Compound; Space group; System; Method; Remark; Result
Al4SiO8; C2/m; -; DFT-HSE06; -; "lattice thermal conductivity along a at 300 K by the Boltzmann equation in HSE06 17.25 W/(m K); lattice thermal conductivity along b at 300 K by the Boltzmann equation in HSE06 42.67 W/(m K); lattice thermal conductivity along c at 300 K by the Boltzmann equation in HSE06 22.50 W/(m K); free path beyond which half of the heat is carried at 300 K by the Boltzmann equation in HSE06 49.3 nm; mean lattice thermal conductivity with one isotope of each element at 300 K by the Boltzmann equation in HSE06 28.28 W/(m K); share of the heat-carrying phonons' scattering that is by four-phonon collisions at 300 K by the Boltzmann equation in HSE06 3.4 %"
WRuOs; Cmcm, No. 63; -; DFT-r2SCAN; -; volume 14 Å³ per atom
CuHg2GaSe4; I-42m, No. 121; temperature: 300; DFT-HSE06; -; lattice thermal conductivity along c at 300 K by the Boltzmann equation in HSE06 1.03 W/(m K)
CoRhSe3; R-3, No. 148; -; r2SCAN+rVV10; -; bulk modulus 128 GPa
Sr4BeAl7O3(BO3)8F; R3, No. 146; -; DFT-r2SCAN; -; magnetic moment 0.0 μB per atom
gold monosulfide; C2/m, No. 12; -; DFT-r2SCAN; -; bulk modulus 23 GPa
Cd2SiAs4(110) surface; I-4, No. 82; -; DFT-r2SCAN; -; surface energy 0.1 J/m²
Sc3Ir4Al; P4/mmm, No. 123; -; DFT-PBEsol; -; "density 12.50 g/cm³; energy above competing phases 17 meV/atom; states at Fermi level 0.12 per eV per atom"
HoOsB2; Pnma, No. 62; -; linear response in r2SCAN; -; electron-phonon coupling λ 0.61
Cu2GeO3; P-1, No. 2; temperature: 300; Boltzmann equation in r2SCAN; -; "mean width of the phonons, as a share of their frequency, at 300 K by the Boltzmann equation in r2SCAN 2.91 %; share of the lattice thermal conductivity that is tunnelling between modes at 300 K by the Boltzmann equation in r2SCAN 5.64 %"
SrLa2Al2O7; I4/mmm, No. 139; temperature: 300, grain: 20; Boltzmann equation in PET-MAD, on a structure that the potential relaxed and DFT didn't; -; "mean lattice thermal conductivity at 300 K by the Boltzmann equation in a learned potential 9.01 W/(m K); lattice thermal conductivity in its best direction at 300 K by the Boltzmann equation in a learned potential 10.04 W/(m K); lattice thermal conductivity in its worst direction at 300 K by the Boltzmann equation in a learned potential 6.94 W/(m K); ratio of the best direction's lattice thermal conductivity to the worst's at 300 K by the Boltzmann equation in a learned potential 1.45; mean lattice thermal conductivity with one isotope of each element at 300 K by the Boltzmann equation in a learned potential 9.02 W/(m K); mean width of the phonons, as a share of their frequency, at 300 K by the Boltzmann equation in a learned potential 1.95 %"
Sc4Hf2Tc3Al3; P-3m1; (11-20) surface; DFT-r2SCAN; -; surface energy 1.9 J/m²
gallium monoiodide; Cmcm, No. 63; -; r2SCAN+rVV10; -; volume 32 Å³ per atom
CoRu3Sb9Te3(11-20) surface; R-3, No. 148; non-spin-polarized; DFT-r2SCAN; may be polar; surface energy 0.9 J/m²
pyrochlore lutetium stannate; -; -; DFT-r2SCAN; -; lattice thermal conductivity in its best direction at 300 K by the Boltzmann equation in r2SCAN 2.33 W/(m K)
Li2Cd3SiTe6; P1, No. 1; -; DFT-r2SCAN; -; "shear modulus 15 GPa; Young's modulus 38 GPa"
Sc2MgB6; P6/mmm, No. 191; -; DFT-r2SCAN; -; magnetic moment 0.0 μB per atom
BiIn2S4; Imma; -; r2SCAN+rVV10; -; "shear modulus 10 GPa; Young's modulus 28 GPa"
CuCd2AlTe4; I-42m, No. 121; bands: hse06, direction: fastest, kelvin: 300, field: 100, length: 50; ensemble Monte Carlo (on r2SCAN's valleys corrected by HSE06); -; "mean velocity of electrons over their first 50 nm at 100 kV/cm 3.86 10⁷ cm/s; electron mobility along the field by Monte Carlo 1400 cm²/(V s)"
MgZnSi2P4; P2221; -; r2SCAN+rVV10; -; "shear modulus 46 GPa; Young's modulus 118 GPa"
PtZrO4; Cmmm, No. 65; -; DD-r2SCANH with spin-orbit coupling; -; excess of the least direct gap over the band gap by DD-r2SCANH 0.01 eV
γ-bismuth triborate; -; -; r2SCAN with the gap of HSE06, with independent particles; -; "highest principal long-wave refractive index 2.00; energy of the single oscillator that stands for its dispersion 9.7 eV"
Th3As2Se; Immm; spin-orbit: if heavy; Ziman's formula (on r2SCAN's electron-phonon coupling, with PBEsol's spin-orbit correction); -; rise of the phonon-limited resistivity with temperature at 300 K in r2SCAN, with any correction for spin-orbit coupling 0.345 % per K
K2LaMoO5; Pnma, No. 62; -; DFT-r2SCAN; -; bulk modulus 75 GPa